Relaxed structures from a DFT study of As substituting for Si at the Σ3 (112)[1-10] symmetric tilt grain boundary in diamond-cubic Si

They can include metastable forms and reference structures, such as a clean host or a free molecule. Learned potentials proposed many of the starting structures, and made any amorphous part.

A periodic cell (AsSi223, charge +1), relaxed in r2SCAN:
224
Lattice="11.549 9.4297 0 -3.8497 9.4297 0 0 0 31.8957" pbc="T T T"
Si -2.78 10.248 0.083
Si 0.858 10.245 0.081
Si 4.92 10.248 0.083
Si 8.558 10.245 0.081
Si 2.887 11.463 0.44
Si 10.586 11.463 0.44
Si -0.959 11.7 0.492
Si 6.74 11.7 0.492
Si 0.894 6.318 1.677
Si 4.88 6.319 1.673
Si -2.188 8.613 1.717
Si 0.267 8.614 1.725
Si 5.512 8.613 1.716
Si 7.967 8.615 1.726
Si 4.744 15.748 1.677
Si 8.729 15.749 1.673
Si -0.966 2.992 2.666
Si 2.889 3.179 2.687
Si 2.888 5.578 2.73
Si 2.884 12.422 2.666
Si 6.739 12.609 2.688
Si 6.738 15.008 2.732
Si -0.965 5.372 2.771
Si 2.884 14.802 2.771
Si 0.988 2.334 3.805
Si 0.935 11.763 3.818
Si 4.838 11.764 3.805
Si 8.634 11.762 3.82
Si -2.81 9.409 3.86
Si 0.878 9.407 3.881
Si 4.89 9.409 3.859
Si 8.577 9.407 3.883
Si 2.894 8.634 4.898
Si 6.744 18.064 4.901
Si -0.969 6.221 4.986
Si 6.732 6.221 4.985
Si 2.89 6.278 4.973
Si 6.739 15.708 4.974
Si -0.978 8.59 5.075
Si 6.72 8.591 5.077
Si 0.964 3.118 6.015
Si 0.957 12.543 6.034
Si 4.816 12.549 6.015
Si 8.655 12.542 6.037
Si 0.97 5.47 6.081
Si 4.801 5.467 6.095
Si 4.819 14.9 6.083
Si 8.65 14.896 6.096
Si -0.954 2.341 7.122
Si -0.974 11.752 7.126
Si 2.897 11.769 7.119
Si 6.724 11.752 7.131
Si 2.91 9.409 7.163
Si 10.603 9.41 7.167
Si -0.984 9.394 7.277
Si 6.716 9.393 7.278
Si 4.807 6.244 8.324
Si 0.969 6.254 8.304
Si 0.985 8.602 8.279
Si 8.682 8.606 8.29
Si 4.817 15.687 8.303
Si 8.651 15.672 8.327
Si -2.91 8.59 8.383
Si 4.788 8.593 8.387
Si -0.954 3.125 9.331
Si 2.87 3.122 9.329
Si 2.908 12.559 9.324
Si 6.721 12.55 9.334
Si -0.954 5.494 9.434
Si 2.879 5.486 9.445
Si 2.897 14.925 9.438
Si 6.723 14.915 9.45
Si 0.967 11.746 10.346
Si 0.958 2.271 10.4
Si 4.808 11.7 10.407
Si 8.66 11.738 10.361
Si 0.997 9.407 10.486
Si 8.673 9.395 10.498
Si -2.923 9.371 10.649
Si 4.808 9.369 10.65
Si -0.933 6.269 11.694
Si 2.857 6.283 11.688
Si 6.77 6.296 11.682
Si -0.887 8.633 11.672
Si 6.699 15.722 11.688
Si 2.821 8.647 11.766
Si 6.81 8.66 11.756
Si 10.503 8.655 11.785
Si 0.981 12.626 12.473
Si 8.656 12.623 12.488
Si 0.935 2.988 12.588
Si 4.817 12.436 12.59
Si 0.97 5.354 12.736
Si 4.815 5.516 12.714
Si 4.807 14.796 12.735
Si 8.651 14.941 12.714
Si 2.966 2.491 13.694
Si 2.814 11.881 13.725
Si 6.812 11.863 13.722
Si 10.493 11.857 13.728
As -0.273 9.569 13.917
Si 2.263 9.579 13.922
Si 7.418 9.572 13.918
Si 9.88 9.57 13.928
Si 0.955 5.269 15.071
Si 4.813 5.438 15.063
Si 4.812 14.718 15.071
Si 8.657 14.86 15.061
Si -1.016 4.029 15.48
Si 2.936 4.04 15.495
Si 2.842 13.473 15.484
Si 6.777 13.462 15.479
Si 6.838 8.622 16.033
Si 10.464 8.621 16.035
Si -0.862 8.598 16.106
Si 2.775 8.616 16.05
Si 0.969 7.146 16.444
Si 8.651 7.16 16.449
Si -2.913 7.391 16.385
Si 4.814 7.397 16.393
Si -1.037 3.111 17.631
Si 2.949 3.121 17.645
Si 2.821 12.549 17.633
Si 6.8 12.544 17.633
Si 7.426 10.248 17.683
Si 9.879 10.248 17.676
Si -0.257 10.264 17.698
Si 2.191 10.256 17.68
Si 4.812 6.443 18.624
Si 4.805 15.684 18.645
Si 8.662 15.87 18.624
Si 0.95 3.854 18.693
Si 4.814 4.062 18.733
Si 0.957 6.253 18.651
Si 4.811 13.286 18.693
Si 8.659 13.489 18.729
Si -0.941 7.099 19.779
Si 2.86 7.099 19.766
Si 6.761 7.101 19.778
Si -0.885 9.453 19.846
Si 2.81 9.454 19.821
Si 6.817 9.456 19.839
Si 10.504 9.454 19.817
Si 6.706 16.53 19.763
Si 0.947 0.799 20.859
Si 0.956 3.156 20.935
Si 4.804 10.229 20.861
Si 0.964 12.642 20.948
Si 4.806 12.585 20.934
Si 8.662 12.641 20.945
Si 0.976 10.271 21.035
Si 8.673 10.27 21.035
Si 2.876 3.961 22.044
Si -0.961 6.318 21.997
Si 2.881 6.313 21.977
Si 6.738 6.319 21.994
Si 6.726 13.391 22.043
Si 6.731 15.742 21.974
Si -0.957 3.964 22.056
Si 2.895 13.395 22.057
Si 0.97 7.109 23.089
Si 4.8 7.093 23.082
Si 8.67 7.11 23.086
Si -2.91 9.453 23.125
Si 4.789 9.453 23.125
Si 8.649 16.523 23.081
Si 0.979 9.468 23.237
Si 8.679 9.469 23.236
Si -0.989 10.254 24.246
Si 6.711 10.254 24.247
Si -0.959 3.185 24.285
Si 2.878 3.174 24.264
Si 2.907 10.266 24.346
Si 10.606 10.266 24.346
Si 2.89 12.615 24.285
Si 6.728 12.603 24.263
Si 0.975 6.309 25.292
Si 4.794 6.304 25.288
Si 4.824 15.739 25.29
Si 8.643 15.734 25.288
Si 0.969 3.945 25.406
Si 4.799 3.937 25.396
Si 4.819 13.374 25.405
Si 8.649 13.367 25.396
Si -0.968 7.121 26.313
Si 6.732 7.121 26.312
Si 2.886 7.161 26.362
Si 6.736 16.591 26.361
Si -0.982 9.462 26.454
Si 6.718 9.462 26.454
Si 2.894 9.492 26.609
Si 10.594 9.492 26.609
Si 0.992 3.134 27.645
Si 0.928 12.563 27.639
Si 4.842 12.564 27.645
Si 8.627 12.563 27.638
Si -2.82 10.201 27.73
Si 0.884 10.199 27.705
Si 4.88 10.201 27.729
Si 8.583 10.2 27.704
Si -0.965 6.235 28.44
Si 6.734 6.235 28.44
Si 2.886 6.426 28.546
Si 6.736 15.855 28.546
Si -0.966 3.916 28.66
Si 2.886 4.066 28.681
Si 2.884 13.346 28.66
Si 6.736 13.496 28.681
Si -2.811 6.999 29.667
Si 0.884 6.998 29.665
Si 4.888 6.999 29.666
Si 4.733 16.427 29.665
Si -2.194 9.286 29.874
Si 0.27 9.286 29.865
Si 5.506 9.286 29.874
Si 7.97 9.286 29.865
Si -0.963 3.995 31.009
Si 2.887 4.148 31.018
Si 2.887 13.424 31.009
Si 6.737 13.578 31.018
Si 0.915 5.396 31.419
Si 4.858 5.395 31.418
Si 4.765 14.826 31.419
Si 8.707 14.825 31.418

A periodic cell (AsSi223, charge +1), relaxed in r2SCAN:
224
Lattice="11.549 9.4297 0 -3.8497 9.4297 0 0 0 31.8957" pbc="T T T"
Si -2.779 10.249 0.087
Si 0.86 10.245 0.084
Si 4.92 10.249 0.087
Si 8.559 10.245 0.085
Si 2.888 11.463 0.444
Si 10.587 11.464 0.443
Si -0.958 11.7 0.496
Si 6.741 11.7 0.496
Si 0.895 6.319 1.679
Si 4.88 6.32 1.676
Si -2.186 8.614 1.72
Si 0.268 8.615 1.729
Si 5.513 8.614 1.72
Si 7.967 8.615 1.729
Si 4.745 15.748 1.68
Si 8.73 15.75 1.676
Si -0.965 2.993 2.67
Si 2.89 3.18 2.692
Si 2.889 5.578 2.734
Si 2.885 12.423 2.67
Si 6.74 12.61 2.692
Si 6.739 15.008 2.734
Si -0.964 5.373 2.774
Si 2.885 14.803 2.775
Si 0.989 2.334 3.809
Si 0.936 11.763 3.823
Si 4.839 11.764 3.81
Si 8.635 11.763 3.823
Si -2.81 9.41 3.862
Si 0.879 9.408 3.885
Si 4.89 9.409 3.863
Si 8.578 9.408 3.885
Si 2.895 8.635 4.902
Si 6.744 18.065 4.903
Si -0.967 6.223 4.989
Si 6.732 6.223 4.989
Si 2.89 6.279 4.977
Si 6.74 15.709 4.976
Si -0.978 8.593 5.079
Si 6.722 8.593 5.079
Si 0.966 3.12 6.02
Si 0.957 12.544 6.04
Si 4.816 12.55 6.02
Si 8.657 12.544 6.039
Si 0.971 5.471 6.085
Si 4.802 5.469 6.1
Si 4.821 14.901 6.085
Si 8.651 14.898 6.099
Si -0.953 2.34 7.125
Si -0.973 11.753 7.133
Si 2.897 11.77 7.125
Si 6.727 11.753 7.133
Si 2.907 9.41 7.168
Si 10.606 9.41 7.168
Si -0.983 9.394 7.28
Si 6.717 9.394 7.281
Si 4.805 6.248 8.329
Si 0.968 6.259 8.306
Si 0.985 8.608 8.289
Si 8.684 8.608 8.291
Si 4.818 15.688 8.306
Si 8.656 15.677 8.328
Si -2.911 8.596 8.389
Si 4.789 8.597 8.39
Si -0.947 3.128 9.333
Si 2.872 3.123 9.336
Si 2.902 12.558 9.333
Si 6.722 12.552 9.336
Si -0.953 5.494 9.438
Si 2.877 5.487 9.448
Si 2.897 14.924 9.439
Si 6.727 14.916 9.448
Si 0.96 2.271 10.407
Si 0.964 11.74 10.357
Si 4.81 11.702 10.407
Si 8.665 11.74 10.358
Si 0.978 9.398 10.497
Si 8.678 9.398 10.5
Si -2.896 9.369 10.653
Si 4.801 9.37 10.654
Si -0.929 6.297 11.681
Si 2.852 6.297 11.687
Si 6.766 6.298 11.682
Si -0.888 8.661 11.749
Si 6.811 8.661 11.749
Si 6.706 15.726 11.689
Si 2.816 8.66 11.774
Si 10.518 8.659 11.775
Si 0.96 12.626 12.485
Si 8.663 12.621 12.488
Si 0.962 3.005 12.591
Si 4.808 12.434 12.594
Si 0.96 5.365 12.727
Si 4.81 5.515 12.701
Si 4.81 14.797 12.724
Si 8.664 14.942 12.703
Si 2.963 2.434 13.713
Si 2.806 11.861 13.712
Si 6.812 11.862 13.713
Si 10.511 11.863 13.717
Si -0.274 9.575 13.908
Si 2.189 9.574 13.917
Si 7.427 9.572 13.91
Si 9.89 9.574 13.919
Si 0.961 5.287 15.063
Si 4.805 5.437 15.05
Si 4.808 14.692 15.063
Si 8.665 14.87 15.052
Si -1.008 4.039 15.466
Si 2.929 4.035 15.468
Si 2.829 13.465 15.463
Si 6.79 13.468 15.464
Si -0.855 8.623 16.024
Si 2.772 8.617 16.024
Si 6.818 8.629 16.03
Si 10.494 8.628 16.034
Si 0.956 7.161 16.438
Si 8.656 7.183 16.374
Si -2.879 7.398 16.382
Si 4.799 7.395 16.381
Si -1.028 3.121 17.618
Si 2.95 3.115 17.621
Si 2.797 12.544 17.611
Si 6.819 12.552 17.616
Si -0.271 10.248 17.675
Si 2.185 10.242 17.667
Si 7.43 10.248 17.674
Si 9.884 10.257 17.664
Si 0.957 6.252 18.633
Si 4.8 6.431 18.601
As 4.807 15.687 18.637
Si 8.675 15.863 18.602
Si 0.961 3.854 18.686
Si 4.805 4.054 18.731
Si 4.805 13.213 18.688
Si 8.669 13.486 18.732
Si -0.934 7.1 19.779
Si 2.855 7.097 19.765
Si 6.708 7.121 19.804
Si -0.879 9.455 19.831
Si 2.803 9.452 19.81
Si 6.827 9.475 19.834
Si 10.502 9.475 19.809
Si 6.761 16.552 19.791
Si 0.959 0.795 20.86
Si 0.956 3.154 20.927
Si 4.796 10.22 20.854
Si 0.959 12.634 20.943
Si 4.808 12.584 20.948
Si 8.67 12.642 20.946
Si 0.974 10.264 21.035
Si 8.677 10.273 21.046
Si 2.874 3.956 22.043
Si -0.958 6.317 21.992
Si 2.879 6.308 21.972
Si 6.747 6.308 22.008
Si 6.734 13.384 22.047
Si 6.725 15.734 21.989
Si -0.95 3.963 22.059
Si 2.886 13.384 22.059
Si -2.894 7.093 23.08
Si 0.971 7.107 23.09
Si 4.796 7.093 23.077
Si 8.67 7.113 23.098
Si -2.91 9.453 23.124
Si 4.79 9.454 23.125
Si 0.98 9.466 23.236
Si 8.682 9.471 23.244
Si -0.987 10.252 24.248
Si -0.957 3.185 24.287
Si 2.878 3.171 24.264
Si 2.906 10.263 24.348
Si 6.711 10.252 24.251
Si 2.891 12.612 24.29
Si 6.729 12.601 24.27
Si 10.611 10.266 24.351
Si 0.976 6.307 25.292
Si 4.797 6.303 25.287
Si 4.825 15.736 25.299
Si 8.643 15.732 25.288
Si 0.971 3.943 25.409
Si 4.799 3.935 25.397
Si 4.819 13.372 25.411
Si 8.652 13.365 25.4
Si -0.967 7.12 26.312
Si 6.731 7.12 26.316
Si 2.888 7.16 26.361
Si 6.738 16.591 26.366
Si -0.982 9.461 26.455
Si 6.718 9.461 26.458
Si 2.896 9.491 26.612
Si 10.595 9.492 26.614
Si 0.994 3.133 27.648
Si 0.929 12.562 27.64
Si 4.843 12.563 27.65
Si 8.628 12.562 27.642
Si -2.817 10.2 27.733
Si 0.884 10.198 27.706
Si 4.88 10.199 27.734
Si 8.584 10.198 27.708
Si -0.965 6.233 28.44
Si 6.735 6.233 28.443
Si 2.888 6.424 28.546
Si 6.737 15.854 28.55
Si -0.964 3.915 28.663
Si 2.888 4.065 28.684
Si 2.884 13.345 28.663
Si 6.737 13.495 28.686
Si -2.809 6.998 29.669
Si 0.884 6.997 29.664
Si 4.889 6.998 29.669
Si 4.734 16.427 29.667
Si -2.192 9.286 29.878
Si 0.272 9.286 29.868
Si 5.506 9.286 29.879
Si 7.971 9.286 29.87
Si -0.962 3.995 31.013
Si 2.888 4.148 31.021
Si 2.887 13.424 31.013
Si 6.738 13.578 31.022
Si 0.917 5.397 31.421
Si 4.859 5.395 31.421
Si 4.766 14.826 31.422
Si 8.709 14.825 31.421

A periodic cell (AsSi223, charge +1), relaxed in r2SCAN:
224
Lattice="11.549 9.4297 0 -3.8497 9.4297 0 0 0 31.8957" pbc="T T T"
Si -2.779 10.248 0.084
Si 0.86 10.245 0.082
Si 4.921 10.248 0.084
Si 8.559 10.245 0.082
Si 2.888 11.463 0.441
Si 10.588 11.463 0.441
Si -0.958 11.7 0.493
Si 6.741 11.699 0.493
Si 0.895 6.319 1.677
Si 4.881 6.32 1.673
Si -2.186 8.614 1.717
Si 0.268 8.615 1.726
Si 5.514 8.614 1.718
Si 7.968 8.615 1.726
Si 4.745 15.748 1.678
Si 8.73 15.749 1.673
Si -0.964 2.993 2.667
Si 2.891 3.18 2.689
Si 2.89 5.578 2.731
Si 2.885 12.422 2.667
Si 6.74 12.61 2.689
Si 6.739 15.008 2.731
Si -0.964 5.373 2.771
Si 2.886 14.802 2.772
Si 0.989 2.335 3.807
Si 0.936 11.763 3.82
Si 4.839 11.764 3.807
Si 8.636 11.763 3.82
Si -2.809 9.41 3.86
Si 0.879 9.408 3.882
Si 4.891 9.409 3.861
Si 8.579 9.408 3.882
Si 2.895 8.635 4.899
Si 6.745 18.065 4.899
Si -0.967 6.223 4.986
Si 6.732 6.223 4.987
Si 2.89 6.279 4.973
Si 6.74 15.709 4.973
Si -0.977 8.593 5.076
Si 6.723 8.592 5.078
Si 0.967 3.12 6.017
Si 0.957 12.544 6.036
Si 4.816 12.549 6.017
Si 8.657 12.544 6.036
Si 0.971 5.472 6.082
Si 4.801 5.468 6.096
Si 4.821 14.901 6.082
Si 8.652 14.898 6.095
Si -0.953 2.341 7.122
Si -0.973 11.754 7.131
Si 2.896 11.77 7.122
Si 6.727 11.753 7.129
Si 2.907 9.41 7.164
Si 10.607 9.41 7.165
Si -0.982 9.395 7.277
Si 6.717 9.394 7.28
Si 4.804 6.247 8.324
Si 0.969 6.26 8.303
Si 0.985 8.609 8.287
Si 8.687 8.607 8.289
Si 4.817 15.687 8.303
Si 8.657 15.677 8.323
Si -2.91 8.596 8.385
Si 4.788 8.596 8.385
Si -0.946 3.129 9.329
Si 2.873 3.124 9.334
Si 2.9 12.558 9.329
Si 6.721 12.551 9.333
Si -0.952 5.495 9.435
Si 2.876 5.489 9.448
Si 2.895 14.925 9.435
Si 6.727 14.916 9.44
Si 0.96 2.273 10.404
Si 0.964 11.742 10.358
Si 4.808 11.701 10.403
Si 8.665 11.741 10.353
Si 0.98 9.4 10.495
Si 8.675 9.4 10.5
Si -2.89 9.372 10.648
Si 4.795 9.37 10.648
Si -0.926 6.299 11.677
Si 2.854 6.3 11.687
Si 6.762 6.296 11.678
Si -0.885 8.663 11.747
Si 6.804 8.659 11.741
Si 6.703 15.715 11.682
Si 10.526 8.648 11.763
Si 2.814 8.663 11.776
Si 0.962 12.629 12.485
Si 8.658 12.618 12.484
Si 0.97 3.009 12.588
Si 4.803 12.435 12.587
Si 0.961 5.369 12.727
Si 4.809 5.518 12.706
Si 4.805 14.795 12.717
Si 8.667 14.942 12.694
Si 2.966 2.44 13.715
Si 2.806 11.869 13.719
Si 6.804 11.869 13.71
Si 10.517 11.882 13.719
Si -0.273 9.581 13.903
Si 2.191 9.578 13.922
Si 7.39 9.573 13.908
Si 9.846 9.611 13.869
Si 8.646 14.855 15.04
Si 0.964 5.29 15.064
Si 4.806 5.44 15.055
Si 4.814 14.706 15.051
Si -1.008 4.049 15.473
Si 2.931 4.036 15.474
Si 2.833 13.472 15.475
Si 6.776 13.457 15.475
Si -0.854 8.643 16.024
Si 2.767 8.621 16.031
Si 6.817 8.626 16.025
As 10.469 8.615 16.033
Si 8.6 7.133 16.449
Si 0.949 7.159 16.446
Si -2.828 7.349 16.407
Si 4.793 7.389 16.395
Si -1.021 3.124 17.619
Si 2.955 3.119 17.628
Si 2.813 12.544 17.623
Si 6.796 12.544 17.63
Si 2.183 10.249 17.671
Si 7.399 10.242 17.683
Si -0.27 10.254 17.687
Si 9.845 10.275 17.724
Si 0.958 6.252 18.642
Si 4.808 6.437 18.622
Si 8.669 15.855 18.641
Si 0.967 3.854 18.692
Si 4.812 4.059 18.73
Si 4.802 13.277 18.688
Si 8.661 13.471 18.731
Si 4.805 15.677 18.654
Si -0.929 7.099 19.784
Si 2.858 7.097 19.765
Si 6.754 7.096 19.78
Si 10.518 9.442 19.832
Si -0.878 9.455 19.839
Si 2.805 9.452 19.813
Si 6.812 9.45 19.844
Si 6.709 16.519 19.766
Si 0.962 0.799 20.864
Si 0.959 3.154 20.933
Si 4.796 10.226 20.86
Si 0.965 12.637 20.944
Si 4.805 12.583 20.933
Si 0.977 10.268 21.037
Si 8.672 10.266 21.034
Si 8.666 12.635 20.95
Si 2.878 3.96 22.043
Si -0.958 6.316 21.999
Si 2.881 6.311 21.974
Si 6.739 6.315 21.996
Si 6.725 13.385 22.043
Si 6.732 15.736 21.979
Si -0.952 3.961 22.058
Si 2.893 13.39 22.057
Si 0.973 7.107 23.091
Si 4.8 7.09 23.081
Si 8.67 7.105 23.088
Si -2.908 9.45 23.128
Si 4.789 9.45 23.125
Si 8.652 16.52 23.083
Si 0.982 9.466 23.237
Si 8.683 9.464 23.237
Si -0.985 10.252 24.248
Si 6.713 10.251 24.245
Si -0.957 3.183 24.287
Si 2.879 3.172 24.264
Si 2.909 10.264 24.347
Si 10.609 10.264 24.348
Si 2.892 12.613 24.285
Si 6.73 12.6 24.265
Si 0.976 6.307 25.293
Si 4.795 6.302 25.288
Si 4.826 15.736 25.293
Si 8.644 15.731 25.29
Si 0.972 3.942 25.407
Si 4.801 3.935 25.397
Si 4.82 13.371 25.407
Si 8.65 13.364 25.397
Si -0.966 7.119 26.313
Si 6.733 7.119 26.312
Si 2.888 7.16 26.362
Si 6.737 16.589 26.363
Si -0.98 9.46 26.455
Si 6.72 9.46 26.453
Si 2.896 9.491 26.61
Si 10.595 9.49 26.611
Si 0.994 3.133 27.646
Si 0.929 12.562 27.639
Si 4.844 12.562 27.646
Si 8.629 12.561 27.64
Si -2.818 10.199 27.731
Si 0.886 10.198 27.706
Si 4.882 10.199 27.73
Si 8.585 10.197 27.705
Si -0.964 6.233 28.441
Si 6.736 6.233 28.44
Si 2.888 6.424 28.547
Si 6.737 15.854 28.547
Si -0.964 3.915 28.661
Si 2.888 4.065 28.683
Si 2.886 13.344 28.661
Si 6.737 13.494 28.683
Si -2.81 6.998 29.667
Si 0.885 6.997 29.665
Si 4.89 6.998 29.667
Si 4.735 16.426 29.665
Si -2.192 9.285 29.876
Si 0.272 9.286 29.866
Si 5.507 9.285 29.875
Si 7.971 9.285 29.866
Si -0.962 3.994 31.011
Si 2.888 4.148 31.019
Si 2.888 13.424 31.01
Si 6.738 13.577 31.019
Si 0.917 5.396 31.42
Si 4.859 5.395 31.419
Si 4.767 14.825 31.42
Si 8.709 14.824 31.419

A periodic cell (AsSi223, charge +1), relaxed in r2SCAN:
224
Lattice="11.549 9.4297 0 -3.8497 9.4297 0 0 0 31.8957" pbc="T T T"
Si -2.78 10.249 0.086
Si 0.859 10.246 0.085
Si 4.92 10.249 0.087
Si 8.559 10.246 0.085
Si 2.887 11.463 0.444
Si 10.587 11.464 0.444
Si -0.959 11.7 0.496
Si 6.741 11.7 0.496
Si 0.895 6.32 1.68
Si 4.879 6.321 1.676
Si -2.187 8.615 1.72
Si 0.267 8.616 1.729
Si 5.513 8.614 1.72
Si 7.967 8.616 1.729
Si 4.744 15.749 1.68
Si 8.729 15.751 1.675
Si -0.965 2.994 2.67
Si 2.89 3.181 2.692
Si 2.889 5.579 2.734
Si 2.884 12.424 2.67
Si 6.739 12.611 2.692
Si 6.739 15.009 2.734
Si -0.965 5.374 2.774
Si 2.885 14.803 2.774
Si 0.988 2.336 3.81
Si 0.935 11.764 3.823
Si 4.838 11.765 3.809
Si 8.635 11.764 3.823
Si -2.81 9.411 3.862
Si 0.878 9.409 3.884
Si 4.889 9.411 3.862
Si 8.578 9.409 3.884
Si 2.894 8.637 4.902
Si 6.744 18.066 4.902
Si -0.968 6.224 4.989
Si 6.732 6.224 4.989
Si 2.889 6.28 4.976
Si 6.739 15.71 4.976
Si -0.978 8.594 5.079
Si 6.721 8.594 5.078
Si 0.965 3.122 6.02
Si 0.957 12.545 6.039
Si 8.656 12.545 6.039
Si 4.815 12.551 6.019
Si 0.97 5.473 6.085
Si 4.801 5.47 6.098
Si 4.82 14.903 6.085
Si 8.651 14.9 6.098
Si -0.954 2.342 7.125
Si -0.974 11.755 7.132
Si 2.896 11.772 7.124
Si 6.726 11.755 7.132
Si 2.906 9.412 7.167
Si 10.606 9.412 7.167
Si -0.984 9.396 7.28
Si 6.716 9.396 7.279
Si 4.805 6.249 8.326
Si 0.967 6.262 8.306
Si 0.984 8.611 8.29
Si 8.684 8.61 8.289
Si 4.818 15.691 8.306
Si 8.655 15.679 8.326
Si -2.911 8.598 8.389
Si 4.788 8.598 8.387
Si -0.948 3.13 9.332
Si 2.871 3.125 9.336
Si 2.902 12.56 9.332
Si 6.722 12.555 9.335
Si -0.954 5.497 9.438
Si 2.877 5.489 9.447
Si 2.896 14.927 9.437
Si 6.726 14.919 9.448
Si 0.959 2.273 10.406
Si 0.964 11.745 10.357
Si 4.81 11.703 10.405
Si 8.663 11.743 10.357
Si 0.977 9.402 10.499
Si 8.678 9.401 10.497
Si 4.802 9.371 10.65
Si -2.899 9.372 10.653
Si -0.933 6.3 11.68
Si 2.851 6.299 11.687
Si 6.77 6.301 11.68
Si -0.889 8.663 11.749
Si 6.811 8.664 11.746
Si 6.705 15.729 11.687
Si 2.818 8.662 11.77
Si 10.515 8.662 11.774
Si 0.961 12.627 12.488
Si 8.661 12.627 12.486
Si 0.957 3.006 12.591
Si 4.812 12.438 12.589
Si 0.958 5.367 12.723
Si 4.812 5.52 12.699
Si 4.811 14.798 12.723
Si 8.661 14.947 12.705
Si 2.96 2.434 13.71
Si 2.811 11.864 13.711
Si 6.811 11.867 13.713
Si 10.506 11.864 13.716
Si -0.275 9.575 13.91
Si 2.191 9.578 13.913
Si 7.424 9.578 13.905
Si 9.89 9.575 13.92
Si 0.953 5.288 15.059
Si 4.808 5.418 15.05
Si 4.815 14.716 15.059
Si 8.66 14.872 15.055
Si -1.014 4.038 15.467
Si 2.92 4.037 15.464
Si 2.848 13.468 15.461
Si 6.784 13.468 15.467
Si -0.865 8.625 16.025
Si 2.759 8.626 16.032
Si 6.856 8.627 16.03
Si 10.477 8.619 16.027
Si 4.81 7.416 16.32
Si 0.948 7.163 16.436
Si 8.662 7.159 16.433
Si -2.891 7.399 16.387
Si -1.038 3.114 17.617
Si 2.93 3.115 17.614
Si 2.839 12.549 17.61
Si 6.806 12.551 17.621
Si -0.274 10.248 17.68
Si 9.886 10.247 17.667
Si 2.182 10.258 17.672
Si 7.432 10.255 17.677
Si 0.945 6.243 18.625
As 4.813 6.435 18.621
Si 4.819 15.675 18.625
Si 8.661 15.869 18.612
Si 0.947 3.847 18.69
Si 4.81 3.987 18.728
Si 4.818 13.28 18.691
Si 8.662 13.489 18.726
Si -0.941 7.1 19.779
Si 2.804 7.112 19.793
Si 6.816 7.115 19.808
Si -0.885 9.455 19.835
Si 2.816 9.47 19.81
Si 6.814 9.472 19.831
Si 10.506 9.454 19.81
Si 6.711 16.53 19.766
Si 0.949 0.793 20.86
Si 0.951 3.149 20.931
Si 4.805 10.227 20.869
Si 4.813 12.584 20.932
Si 8.662 12.637 20.939
Si 0.972 10.257 21.035
Si 8.679 10.265 21.036
Si 0.967 12.634 20.966
Si 2.868 3.949 22.047
Si -0.963 6.314 21.992
Si 2.888 6.3 21.991
Si 6.734 6.307 22.011
Si 6.73 13.388 22.045
Si 6.733 15.739 21.973
Si -0.958 3.959 22.057
Si 2.903 13.384 22.063
Si 0.965 7.107 23.086
Si 4.801 7.095 23.092
Si 8.676 7.109 23.089
Si -2.911 9.449 23.124
Si 4.791 9.454 23.132
Si 8.65 16.519 23.082
Si 0.982 9.467 23.24
Si 8.68 9.468 23.237
Si -0.989 10.249 24.248
Si -0.96 3.183 24.286
Si 2.879 3.168 24.27
Si 6.715 10.253 24.252
Si 10.608 10.263 24.348
Si 2.892 12.612 24.293
Si 6.73 12.602 24.266
Si 2.908 10.263 24.352
Si 0.977 6.306 25.292
Si 4.795 6.3 25.297
Si 4.824 15.736 25.293
Si 8.644 15.731 25.289
Si 0.969 3.941 25.408
Si 4.8 3.933 25.401
Si 4.822 13.371 25.41
Si 8.65 13.364 25.4
Si -0.967 7.118 26.312
Si 6.733 7.12 26.317
Si 2.886 7.16 26.366
Si 6.737 16.589 26.362
Si -0.98 9.46 26.456
Si 6.719 9.461 26.458
Si 2.895 9.49 26.616
Si 10.594 9.491 26.612
Si 0.993 3.132 27.648
Si 0.928 12.561 27.644
Si 4.843 12.562 27.65
Si 8.628 12.561 27.642
Si -2.818 10.198 27.732
Si 0.884 10.197 27.709
Si 4.882 10.199 27.734
Si 8.584 10.197 27.709
Si -0.963 6.233 28.441
Si 6.735 6.233 28.444
Si 6.736 15.853 28.547
Si 2.887 6.423 28.55
Si -0.965 3.915 28.663
Si 2.886 4.064 28.686
Si 2.885 13.344 28.664
Si 6.737 13.494 28.685
Si -2.81 6.998 29.666
Si 0.884 6.997 29.667
Si 4.889 6.998 29.669
Si 4.734 16.427 29.667
Si -2.194 9.286 29.877
Si 0.271 9.286 29.87
Si 5.506 9.286 29.879
Si 7.971 9.286 29.87
Si -0.963 3.995 31.013
Si 2.888 4.148 31.022
Si 2.887 13.424 31.014
Si 6.737 13.578 31.022
Si 0.916 5.396 31.422
Si 4.858 5.395 31.421
Si 4.766 14.826 31.422
Si 8.708 14.826 31.42
